| Crystal | Symmetry | Case | Theory | Result |
|---|---|---|---|---|
| Sc<sub>5</sub>GeS<sub>5</sub> | C2/m, no. 12 | - | r²SCAN | absorption of a small sphere in water (400 to 700 nm) 12 μm²/μm³; absorption of a small sphere in water (700 to 1350 nm) 6.4 μm²/μm³ |
| RbCeO(AsO4) | C2/c | - | r²SCAN | field gradient Vzz (Rb) -5.20 ×10²¹ V/m²; field gradient's asymmetry (Rb) 0.74; quadrupole coupling size (Rb) 16.8 MHz; highest NQR line (Rb) 9.13 MHz; field gradient Vzz (Ce) 22.7 ×10²¹ V/m²; field gradient's asymmetry (Ce) 0.73 |
| ScMn6Sn2Ge4 | P6/mmm | 119Sn Mössbauer spectrum | r²SCAN | isomer shift against CaSnO3 or SnO2 (Sn) 1.75 mm/s; quadrupole splitting (Sn) 0.46 mm/s; field gradient Vzz (Sn) -5.51 ×10²¹ V/m²; field gradient's asymmetry (Sn) 0.00 |
| Al<sub>4</sub>Mg<sub>8</sub>Sr | I4/mmm, no. 139 | - | r²SCAN | interband ε2 (0.5 eV) 111; interband ε2 (0.75 eV) 83; interband ε2 (1 eV) 63; interband ε2 (1.25 eV) 49; interband ε2 (1.5 eV) 37; interband ε2 (2 eV) 21 |
| IrTe2 | C2/m | - | r²SCAN | interband ε2 (0.5 eV) 17; interband ε2 (0.75 eV) 18; interband ε2 (1 eV) 13; interband ε2 (1.25 eV) 17; interband ε2 (1.5 eV) 15; interband ε2 (2 eV) 17 |
| LaAg3Ga3 | P21/m | - | r²SCAN | reflectance (450 nm) 56 %; reflectance (550 nm) 59 %; reflectance (633 nm) 59 %; reflectance (650 nm) 59 % |
| IrCo<sub>2</sub>Hf<sub>6</sub> | Immm, no. 71 | - | r²SCAN | magnetic moment 0.00 μB per atom |
| SrSb<sub>3</sub> | C2/m, no. 12 | - | r2SCAN+rVV10 | electrons per atom (filled shells, Sb 5s) 1.8; band centre from the Fermi level (filled shells, Sb 5s) -9.43 eV; electrons per atom (filled shells, Sb 5p) 3.6; band centre from the Fermi level (filled shells, Sb 5p) -2.87 eV |
| Zr2Ga3Al3 | Pmmm | - | r²SCAN | formation energy -0.49 eV per atom |
| Ga<sub>3</sub>ZnRh<sub>4</sub>La<sub>2</sub> | P-4m2, no. 115 | - | r²SCAN | mean Bader charge (La) 1.62 e; mean Bader charge (Rh) -0.99 e; mean Bader charge (Zn) 0.17 e; mean Bader charge (Ga) 0.18 e |
| Bi<sub>2</sub>RhCa | Cmcm, no. 63 | - | r2SCAN+rVV10 | field gradient Vzz (Ca) -2.13 ×10²¹ V/m²; field gradient's asymmetry (Ca) 0.81; quadrupole coupling size (Ca) 2.10 MHz; highest NQR line (Ca) 0.419 MHz; field gradient Vzz (Rh) 3.33 ×10²¹ V/m²; field gradient's asymmetry (Rh) 0.30 |
| Zn<sub>15</sub>Pd<sub>2</sub>Ba<sub>2</sub> | R-3m, no. 166 | - | r²SCAN | interband ε2 (3 eV) 11; interband ε2 (5 eV) 4.8 |
| KAg5Cl8 | P-1 | - | r2SCAN+rVV10 | formation energy -0.86 eV per atom |
| Li<sub>6</sub>AsS<sub>5</sub>At | P1, no. 1 | - | r²SCAN | hole mass (along [111]) 1.6 m_e; hole mass (at 2° from [1−10]) 2.2 m_e; hole mass (at 21° from the normal to the ab plane) 2.8 m_e |
| ZrCu<sub>2</sub>Te<sub>2</sub>S | C2/m, no. 12 | - | r2SCAN with spin–orbit coupling | valence spin splitting 0.00 meV; valence spin splitting coefficient α 0.00 eV Å; conduction spin splitting 0.00 meV; conduction spin splitting coefficient α 0.00 eV Å |
| In<sub>3</sub>PdBa<sub>4</sub> | Pmm2, no. 25 | - | r²SCAN | nearest neighbours (Pd–In) 2.76 Å; nearest neighbours (In–In) 2.94 Å; nearest neighbours (Ba–Pd) 3.46 Å; nearest neighbours (Ba–In) 3.49 Å |
| Al<sub>3</sub>CoTa<sub>2</sub> | R-3m, no. 166 | - | r²SCAN | elastic constant (C11) 347 GPa; elastic constant (C12) 94.9 GPa; elastic constant (C13) 93.5 GPa; elastic constant (C33) 357 GPa; elastic constant (C44) 137 GPa; elastic constant (C14) 2.7 GPa |
| Mn<sub>5</sub>Si<sub>4</sub>O<sub>14</sub> | P-1, no. 2 | - | r2SCAN+U | electron density of states mass 12 m_e; effective density of conduction states at 300 K 1e+21 per cm³; distance to the next conduction band of its spin 0.00 eV; hole density of states mass 17 m_e; effective density of valence states at 300 K 1.8e+21 per cm³; distance to the next valence band of its spin 0.01 eV |
| AmAgFr<sub>2</sub>Cl<sub>6</sub> | Fm-3m, no. 225 | - | r2SCAN+rVV10 | electron effective mass 11.00 electron masses |
| PaOTeBr | R3m, no. 160 | - | HSE | computed least direct gap 0.84 eV; computed band gap with spin-orbit coupling 0.79 eV; computed least direct gap with spin-orbit coupling 0.80 eV |
| ordered Ba<sub>0.5</sub>Sr<sub>0.5</sub>PtGa | P-3m1, no. 164 | - | r²SCAN | interband ε2 (3 eV) 5.3; interband ε2 (5 eV) 3.8 |
| LiTiPdGa | F-43m | - | r²SCAN | shear modulus 67.4 GPa; Young's modulus 172 GPa; Poisson ratio 0.28; density 6.78 g/cm³; hydrostatic bulk modulus 128 GPa; universal anisotropy index 2.2 |
| Zn<sub>2</sub>BaGe<sub>2</sub> | I4/mmm, no. 139 | - | r²SCAN | plasma frequency 3.35 eV; rms Fermi velocity 7.93 ×10⁵ m/s; resistivity times mean free path 36.3 ×10⁻¹⁶ Ω m²; lowest plasma frequency 2.67 eV; highest plasma frequency 3.64 eV; resistivity times mean free path along best axis 32.0 ×10⁻¹⁶ Ω m² |
| Au<sub>3</sub>SrBa<sub>2</sub> | P-3m1, no. 164 | - | r²SCAN | field gradient Vzz (Sr) -0.22 ×10²¹ V/m²; field gradient's asymmetry (Sr) 0.00; quadrupole coupling size (Sr) 1.61 MHz; highest NQR line (Sr) 0.268 MHz |
| Au<sub>12</sub>Ba | I4/mmm, no. 139 | - | r²SCAN | unscreened plasma energy of free electrons 4.81 eV; least unscreened plasma energy over polarisations 4.45 eV; plasmonic quality −ε1/ε2 at 633 nm 0.91; sunlight absorbed by an opaque piece 33 %; daylight through a 10 nm film 39 %; width of hyperbolic range 0.00 eV |
| Ga<sub>3</sub>Zn<sub>2</sub>Ni<sub>7</sub> | Fmmm, no. 69 | - | r²SCAN | resistivity times mean free path along worst axis 19.2 ×10⁻¹⁶ Ω m² |
| Bi<sub>3</sub>Sn<sub>4</sub>In<sub>4</sub> | P-1, no. 2 | 119Sn Mössbauer spectrum | r2SCAN+rVV10 | mean isomer shift against CaSnO3 or SnO2 2.60 mm/s |
| Cr<sub>2</sub>CuBa<sub>2</sub>F<sub>14</sub> | C2/c, no. 15 | - | r2SCAN+U | formation energy -3.07 eV per atom |
| VO<sub>2</sub> | I4/m, no. 87 | - | r2SCAN+U | mean spins with what they induce (V) 1 μB |
| AgDyGe | P-62m, no. 189 | - | r²SCAN | sunlight absorbed by an opaque piece 51 %; daylight through a 10 nm film 24 %; width of hyperbolic range 0.00 eV; mean interband ε2 from 800 to 2500 nm 18 |
| V<sub>10</sub>Ca<sub>3</sub>O<sub>25</sub> | P1, no. 1 | - | r2SCAN+U | electron density of states mass 11 m_e; effective density of conduction states at 300 K 9.3e+20 per cm³; distance to the next conduction band of its spin 0.01 eV; distance to the conduction bottom of the other spin 0.37 eV; hole density of states mass 8.6 m_e; effective density of valence states at 300 K 6.4e+20 per cm³ |
| SrSi2-type BaSi<sub>2</sub> | - | - | r²SCAN | mean Bader charge (Ba) 1.24 e; mean Bader charge (Si) -0.62 e |